Simulation summary

Within a dielectric-dependent hybrid+SOC, PbSn0.25Ti0.75O3/potassium tantalate on SrTiO3(001) (remark: this method failed a lab check: barrier for electrons) is found to have a conduction-band offset (second layer minus the first layer) of 0.140 eV.
Within HSE06+SOC, Cd0.125Zn0.875O/Mg0.1875Cd0.125Zn0.6875O on Cd0.125Zn0.875O(0001) is found to have a conduction-band offset (second layer minus the first layer) of 0.191 eV, a computed energy gap of the first layer of 2.140 eV and a computed energy gap of the second layer of 2.489 eV.
Within HSE06+SOC, Al0.1875Ga0.8125As0.3125P0.125Sb0.5625/indium phosphide on InP(001) is found to have a conduction-band offset (second layer minus the first layer) of -0.415 eV, a valence-band offset (first layer minus the second layer) of 0.751 eV, a computed energy gap of the first layer of 1.048 eV and a computed energy gap of the second layer of 1.384 eV.
Zn0.875Cd0.125S0.6875Te0.3125/gallium arsenide on GaAs(110) was studied in HSE06+SOC (remark: this method failed a lab check: barrier for electrons), where its conduction-band offset (second layer minus the first layer) equals 0.000 eV.
Within HSE06+SOC, AlGaSb (Al fraction 0.3125)/InGaAs (In fraction 0.9375) on In0.9375Ga0.0625As(001) is found to have a conduction-band offset (second layer minus the first layer) of -1.216 eV, a valence-band offset (first layer minus the second layer) of 0.535 eV, a computed energy gap of the first layer of 0.997 eV and a computed energy gap of the second layer of 0.317 eV.
Al0.625Ga0.375As0.9375P0.0625/aluminum arsenide on AlAs(001) was studied in HSE06+SOC, where its conduction-band offset (second layer minus the first layer) equals -0.160 eV, its valence-band offset (first layer minus the second layer) equals 0.213 eV, its computed energy gap of the first layer equals 1.940 eV and its computed energy gap of the second layer equals 1.992 eV.
Within HSE06+SOC, In0.9375Al0.0625As/In0.75Al0.25As0.4375Sb0.5625 on GaSb(001) is found to have a conduction-band offset (second layer minus the first layer) of 0.541 eV, a valence-band offset (first layer minus the second layer) of -0.403 eV, a computed energy gap of the first layer of 0.359 eV and a computed energy gap of the second layer of 0.497 eV.
Within HSE06+SOC, Al0.6875Ga0.3125N/Al0.875Ga0.125N on AlN(0001) is found to have a conduction-band offset (second layer minus the first layer) of 0.308 eV, a computed energy gap of the first layer of 4.797 eV and a computed energy gap of the second layer of 5.327 eV.
Within HSE06+SOC, In0.5625Al0.1875Ga0.25As0.8125P0.1875/indium phosphide on InP(110) is found to have a conduction-band offset (second layer minus the first layer) of 0.089 eV, a valence-band offset (first layer minus the second layer) of 0.285 eV, a computed energy gap of the first layer of 1.010 eV and a computed energy gap of the second layer of 1.384 eV.
gallium arsenide/In0.0625Al0.9375As0.9375P0.0625 on GaAs(001) was studied in HSE06+SOC, where its conduction-band offset (second layer minus the first layer) equals 0.101 eV, its valence-band offset (first layer minus the second layer) equals 0.527 eV, its computed energy gap of the first layer equals 1.304 eV and its computed energy gap of the second layer equals 1.932 eV.
ZnSTe (Te fraction 0.25)/magnesium sulfide on GaAs(001) was studied in HSE06+SOC, where its conduction-band offset (second layer minus the first layer) equals 0.490 eV, its valence-band offset (first layer minus the second layer) equals 1.832 eV, its computed energy gap of the first layer equals 2.212 eV and its computed energy gap of the second layer equals 4.534 eV.
Within HSE06+SOC, ZnMgSe (Zn fraction 0.9375)/cadmium selenide on InP(001) is found to have a conduction-band offset (second layer minus the first layer) of -0.756 eV, a valence-band offset (first layer minus the second layer) of -0.028 eV, a computed energy gap of the first layer of 2.088 eV and a computed energy gap of the second layer of 1.304 eV.
Within HSE06+SOC, Al0.4375Ga0.5625As0.6875P0.3125/germanium on GaAs(110) (remark: this method failed a lab check: barrier for electrons) is found to have a conduction-band offset (second layer minus the first layer) of -0.265 eV.
aluminum arsenide/InAlP (In fraction 0.5625) on GaAs(001) was studied in HSE06+SOC, where its conduction-band offset (second layer minus the first layer) equals 0.093 eV, its valence-band offset (first layer minus the second layer) equals 0.138 eV, its computed energy gap of the first layer equals 1.971 eV and its computed energy gap of the second layer equals 2.203 eV.
Within a dielectric-dependent hybrid+SOC, β-Al0.25Ga1.75O3/β-Ga2O3 on β-Al0.5Ga1.5O3(010) is found to have a conduction-band offset (second layer minus the first layer) of -0.242 eV, a computed energy gap of the first layer of 5.378 eV and a computed energy gap of the second layer of 5.159 eV.
In0.4375Al0.1875Ga0.375As/In0.9375Ga0.0625P on GaAs(001) was studied in HSE06+SOC, where its conduction-band offset (second layer minus the first layer) equals -0.001 eV, its valence-band offset (first layer minus the second layer) equals 0.382 eV, its computed energy gap of the first layer equals 1.073 eV and its computed energy gap of the second layer equals 1.454 eV.
Within HSE06+SOC, Al0.3125Ga0.6875As0.875P0.125/AlGaAs (Al fraction 0.625) on GaAs(110) is found to have a conduction-band offset (second layer minus the first layer) of 0.022 eV, a valence-band offset (first layer minus the second layer) of 0.133 eV, a computed energy gap of the first layer of 1.797 eV and a computed energy gap of the second layer of 1.952 eV.
CdMgTe (Cd fraction 0.9375)/CdSeTe (Te fraction 0.8125) on CdTe(001) was studied in HSE06+SOC, where its conduction-band offset (second layer minus the first layer) equals -0.241 eV, its valence-band offset (first layer minus the second layer) equals 0.010 eV, its computed energy gap of the first layer equals 1.359 eV and its computed energy gap of the second layer equals 1.128 eV.
Within a dielectric-dependent hybrid+SOC, KTa0.75Nb0.25O3/PbTiO3 on KTa0.75Nb0.25O3(001) (remark: this method failed a lab check: barrier for electrons) is found to have a conduction-band offset (second layer minus the first layer) of 0.046 eV.
Within HSE06+SOC, HgZnS (Hg fraction 0.5)/HgMgS (Hg fraction 0.25) on ZnSe(001) is found to have a conduction-band offset (second layer minus the first layer) of 0.702 eV, a valence-band offset (first layer minus the second layer) of 0.598 eV, a computed energy gap of the first layer of 1.580 eV and a computed energy gap of the second layer of 2.879 eV.
Within HSE06+SOC, germanium/In0.0625Al0.1875Ga0.75As0.75P0.25 on Ge(110) (remark: this method failed a lab check: barrier for electrons) is found to have a conduction-band offset (second layer minus the first layer) of 0.162 eV.
Within a dielectric-dependent hybrid+SOC, β-AlGaO3/β-(Al0.375Ga0.625)2O3 on β-Ga2O3(001) is found to have a conduction-band offset (second layer minus the first layer) of -0.261 eV, a computed energy gap of the first layer of 6.044 eV and a computed energy gap of the second layer of 5.714 eV.
gallium arsenide/AlAsP (P fraction 0.0625) on GaAs(110) was studied in HSE06+SOC, where its conduction-band offset (second layer minus the first layer) equals 0.066 eV, its valence-band offset (first layer minus the second layer) equals 0.615 eV, its computed energy gap of the first layer equals 1.304 eV and its computed energy gap of the second layer equals 1.986 eV.
indium arsenide/InAlAs (In fraction 0.6875) on InP(110) was studied in HSE06+SOC, where its conduction-band offset (second layer minus the first layer) equals 0.392 eV, its valence-band offset (first layer minus the second layer) equals 0.258 eV, its computed energy gap of the first layer equals 0.375 eV and its computed energy gap of the second layer equals 1.024 eV.